PET-OMAD-S (machine-learned potential) run on cubic mercuric telluride (F-43m) finished: speed of sound (longitudinal, polycrystalline) = 2.497 km s⁻¹, polycrystalline transverse sound velocity = 1.052 km s⁻¹, elastic Debye temperature θD = 108.6 K; vs expt.: longitudinal speed of sound = 2.76 km/s (298 K), Debye temperature = 142 K (sphalerite, 0 K)
GFN1-xTB (tight binding) run on AlGa4InN6 (P3) finished: speed of sound (longitudinal, polycrystalline) = 5.486 km s⁻¹, polycrystalline transverse sound velocity = 2.970 km s⁻¹, elastic Debye temperature θD = 415.1 K
PET-OMAD-S (machine-learned potential) run on GaIn3PSb2As (Pmm2) finished: speed of sound (longitudinal, polycrystalline) = 3.846 km s⁻¹, polycrystalline transverse sound velocity = 2.058 km s⁻¹, elastic Debye temperature θD = 222.6 K
PET-OMAD-S (machine-learned potential) run on Si3As4 (P-43m) finished: speed of sound (longitudinal, polycrystalline) = 5.195 km s⁻¹, polycrystalline transverse sound velocity = 3.091 km s⁻¹, elastic Debye temperature θD = 368.6 K